Calculated properties

formula & symmetry & case & functional & result & experiment \\
\hline
Y5AgSe8 & I-4 & - & HSE12s & computed band gap 2.35 eV & - \\
Fe5Co6Ga intermetallic & Cmmm, #65 & - & DFT-PBEsol & longest distance from Fe to its first shell of neighbours 2.446 Å & - \\
CO2 & P42/mnm & at 0.5 GPa & sX-LDA & mean electron mass 0.67 m_e & - \\
NiCo4Pd & P3m1 & - & DFT-r2SCAN & density of states within about 0.2 eV of the Fermi level 0.687 states/eV per atom; spin polarisation near the Fermi level -61.81 %; largest spin moment on one atom 2.049 μB & - \\
Y3As2Bi & P-3m1, #164 & P3m1 ordering, 17% unlike pairs & DFT-r2SCAN & energy of formation -1.59 eV/atom & - \\
niobium oxide Nb5O2 & I4/mmm, #139 & - & HISS & computed band gap 0.00 eV & - \\
Ga2S2Te & R-3m & -3% biaxial strain in the (0001) plane & rev-vdW-DF2 & density of states within about 0.2 eV of the Fermi level 0.281 states/eV per atom; energy relative to the unstrained cell 19.56 meV/atom; mean in-plane stress, positive in tension -4.544 GPa & - \\
YAu2GaAl intermetallic & P4/nmm, #129 & - & DFT-r2SCAN & energy of formation -0.75 eV/atom & - \\
sodium gallium telluride NaGaTe2 & P-4m2, #115 & ε_biax = -1% in the (001) plane & PET-OMat-S (machine-learned potential) & energy relative to the unstrained cell 0.997 meV/atom; mean in-plane stress, positive in tension -0.457 GPa & - \\
spinel Si3N4 & - & under uniaxial strain of +1.6% in the [110] direction & DFT-HSE06 & mean electron mass 0.37 m_e & Si3N4 (amorphous): electron mass = 0.5 m_e (film, approximate value) \\
Sc2TaCo intermetallic & Imm2, #44 & ε_biax = +2% in the (010) plane & DFT-r2SCAN & longest distance from Co to its first shell of neighbours 2.867 Å; strain normal to the (010) plane -0.969 % & - \\
nickel silicide NiSi & C2/c, #15 & - & DFT-r2SCAN & density of states within about 0.4 eV of the Fermi level 0.338 states/eV per atom; energy relative to the Pmmn order 133.8 meV/atom & - \\
Ti2VNi3 & R-3m & -1% uniaxial strain along [1-100] & PET-MAD-S 1.6 (machine-learned potential) & energy relative to the unstrained cell 1.034 meV/atom; uniaxial stress, positive in tension -2.539 GPa & - \\
AlIn5P4Sb2 & Cm, #8 & under uniaxial strain of +0.5% in the [010] direction & DFT-HSE06 & computed band gap 0.47 eV & - \\
silver copper aluminum sulfide AgCuAl2S4 & I-42m, #121 & - & DFT-HSE06 & computed smallest direct gap 2.639 eV; hole mass (harmonic mean over directions) 0.650 m_e & - \\
GaCu2AsSe4 & I-4, #82 & - & DFT-PBEsol & computed band gap 0.45 eV & - \\
ordered Ta0.5Nb0.5N & P-3m1, #164 & (11-20)-plane biaxial strain: +1.5%, cell clamped out of plane & optB88-vdW & density of states within about 0.2 eV of the Fermi level 0.275 states/eV per atom; energy relative to the unstrained cell 11.22 meV/atom; mean in-plane stress, positive in tension 10.63 GPa & - \\
LaAg7O12 & Im-3 & - & SevenNet-l3i5 (machine-learned potential) & volume 12.9 Å³/atom & - \\
NbFe3 intermetallic & Pm-3m, #221 & - & PBEsol+DMFT & largest lasting moment of a d shell in the paramagnet 0.766 μB; largest instantaneous moment of a d shell 1.913 μB; mass enhancement of the quasiparticles 2.091 & - \\
silver aluminum titanium telluride AgAlTiTe4 & I-4, #82 & - & BEEF-vdW & computed smallest direct gap 0.947 eV & - \\
Sc2AsSb & Imma & - & SevenNet-l3i5 (machine-learned potential) & bulk modulus 71 GPa & - \\
AgCaTeCl & R-3m, #166 & - & PET-MAD-S 1.6+D3(BJ) (machine-learned potential) & energy of formation -1.55 eV/atom & - \\
BaSrCl4 & P4/mmm & +0.8% biaxial strain in the (110) plane & mBJ & computed smallest direct gap 7.008 eV & - \\
Co4CuRuAl2 intermetallic & Cmmm, #65 & - & DFT (LDA) & density of states within about 0.2 eV of the Fermi level 1.221 states/eV per atom; spin polarisation near the Fermi level -47.42 %; largest spin moment on one atom 0.556 μB & - \\